Simulation summary

r²SCAN+rVV10 with HSE06 band edges gives C2/c SrGeO3(100) on I4/mcm BaTe2(101), fit 2 an E_v(SrGeO3) - E_v(BaTe2) of -3.58 eV and an E_c(SrGeO3) - E_c(BaTe2) of 0.608 eV.

r²SCAN+rVV10 with HSE06 band edges predicts that orthorhombic Bi2TeO5(100) on a cubic germanium(100) substrate has an E_v(Bi2TeO5) - E_v(Ge) of -3.26 eV and an E_c(Bi2TeO5) - E_c(Ge) of -0.841 eV.

r²SCAN+rVV10 with HSE06 band edges predicts that monolayer MoS2 on AuAl2(111) (remark: this method failed a lab check: a barrier's change between two contacts, against spectra) has an E_c − E_F at the interface of 0.493 eV and an E_F − E_v at the interface of 1.58 eV.

r²SCAN+rVV10 predicts that Fm-3m HfN(100) on Fm-3m Cu(100), fit 3 has an interface separation energy of 2.42 J/m², a shortest nearest-neighbour distance across the interface of 2.21 Å and a contact potential difference Φ(HfN) − Φ(Cu) of -2.41 eV.

r²SCAN+rVV10 gives chalcopyrite silver aluminum telluride (110)/tetragonal lead titanate (210) a shortest nearest-neighbour distance across the interface of 1.72 Å and an interface dipole (ID) of 0.606 eV.

DFT (r2SCAN) predicts that Cr on amorphous HfSiO4 (remark: a learned potential made the glass) has a metal work function after separation from the dielectric of 3.98 eV and a work per unit area to separate the interface without relaxation of 1.83 J/m².

r²SCAN+rVV10 gives hexagonal tantalum diboride (0001)/tetragonal AlGaAs2(112) [zincblende (110)] a shortest nearest-neighbour distance across the interface of 2.53 Å and an interface dipole (ID) of 0.693 eV.

r²SCAN+rVV10 predicts that layered lithium niobite (0001)/B1 magnesium oxide (100) has an interface separation energy of 0.856 J/m², a shortest nearest-neighbour distance across the interface of 1.83 Å and an interface dipole (ID) of -0.587 eV.

r²SCAN+rVV10 gives R-3 ZnSnF6(11-20) on P4mm BaTiO3(100) an interface separation energy of 0.695 J/m², a shortest nearest-neighbour distance across the interface of 1.84 Å and an interface dipole (ID) of 1.22 eV.

r²SCAN+rVV10 gives hexagonal lanthanum(0001)/rhombohedral Ba3W2O9(11-23) a shortest nearest-neighbour distance across the interface of 2.32 Å and an interface dipole (ID) of 0.466 eV.

r²SCAN+rVV10 with HSE06 band edges predicts that cubic argon(111) on a tetragonal magnesium fluoride (100) substrate, fit 2 has an E_v(Ar) - E_v(MgF2) of 0.596 eV and an E_c(Ar) - E_c(MgF2) of 1.38 eV.

HSE06 + spin-orbit coupling predicts that the In0.5Al0.0625Ga0.4375As0.625P0.375–zinc selenide heterointerface (substrate: Ge(110)) has an E_v(In0.5Al0.0625Ga0.4375As0.625P0.375) - E_v(ZnSe) of 0.924 eV, a calculated energy gap of In0.5Al0.0625Ga0.4375As0.625P0.375 of 1.27 eV and a calculated energy gap of ZnSe of 2.32 eV.

r²SCAN+rVV10 gives Fm-3m GeTe(110) on I-42d CuGaTe2(110) an interface separation energy of 0.679 J/m², a shortest nearest-neighbour distance across the interface of 2.64 Å and an interface dipole (ID) of -0.0422 eV.

r²SCAN+rVV10 predicts that Pbca HfO2(001) on I-42m Zr3GeO8(001) has an interface separation energy of 3.39 J/m², a shortest nearest-neighbour distance across the interface of 2.07 Å and an interface dipole (ID) of 0.436 eV.

r²SCAN+rVV10 with HSE06 band edges gives a Bi2Te2S/In2Se3-down van der Waals heterostructure (remark: this method failed a lab check: barrier for holes) an E_v(In2Se3-down) - E_v(Bi2Te2S) of 0.196 eV.

r²SCAN with HSE06 band edges gives Pt2Ge in contact with In2AsP(001) (remark: this method failed a lab check: a barrier's change between two contacts on one III–V crystal; this method failed a lab check: a barrier's change between two nitrides or other such compounds on Si or Ge) an E_c − E_F at the interface of 0.254 eV and an E_F − E_v at the interface of 0.497 eV.

r²SCAN+rVV10 predicts that hexagonal LiPd(0001)/rhombohedral boron(10-11), fit 2 has a shortest nearest-neighbour distance across the interface of 2.06 Å.

r²SCAN+rVV10 with HSE06 band edges gives orthorhombic Ba2PdF6(100) on a cubic indium phosphide (110) substrate, fit 2 an E_v(Ba2PdF6) - E_v(InP) of -2.96 eV and an E_c(Ba2PdF6) - E_c(InP) of -0.314 eV.

r²SCAN+rVV10 predicts that Fm-3m BaF2(110) on Pmn21 Cu2MgSiS4(010) has an interface separation energy of 0.376 J/m², a shortest nearest-neighbour distance across the interface of 1.91 Å and an interface dipole (ID) of -1.48 eV.

r²SCAN+rVV10 predicts that Pbcn W2C(010) on Fm-3m ScB12(111) has an interface separation energy of 5.38 J/m², a shortest nearest-neighbour distance across the interface of 1.68 Å and a contact potential difference Φ(W2C) − Φ(ScB12) of -0.807 eV.

r²SCAN with HSE06 band edges predicts that Zr5Si3 on AlSb(001) (remark: this method failed a lab check: a barrier's change between two contacts on one III–V crystal; this method failed a lab check: a barrier's change between two nitrides or other such compounds on Si or Ge) has an E_c − E_F at the interface of 1.10 eV and an E_F − E_v at the interface of 0.473 eV.

a dielectric-dependent hybrid + spin-orbit coupling gives the lanthanum scandate–BaSn0.25Hf0.75O3 heterointerface (substrate: LaScO3(001)) an E_v(LaScO3) - E_v(BaSn0.25Hf0.75O3) of 0.514 eV, a calculated energy gap of LaScO3 of 6.17 eV and a calculated energy gap of BaSn0.25Hf0.75O3 of 6.33 eV.

r²SCAN+rVV10 predicts that body-centered cubic molybdenum(100)/tetragonal molybdenum disilicide (001) has an interface separation energy of 5.54 J/m², a shortest nearest-neighbour distance across the interface of 2.68 Å and a contact potential difference Φ(Mo) − Φ(MoSi2) of -0.688 eV.

r²SCAN+rVV10 with HSE06 band edges gives orthorhombic indium phosphate (112) on an orthorhombic Sr3P4(100) substrate an E_v(InPO4) - E_v(Sr3P4) of -3.42 eV and an E_c(InPO4) - E_c(Sr3P4) of -0.390 eV.